First-principles data

| crystal | symmetry | functional | mixing energy relative to BaZnO<sub>2</sub> and SrZnO<sub>2</sub> in the P3121 structure [meV atom⁻¹] |
|---|---|---|---|
| monoclinic Zn<sub>3</sub>Sr<sub>2</sub>BaO<sub>6</sub> | #5 | AM05 | 0.563 |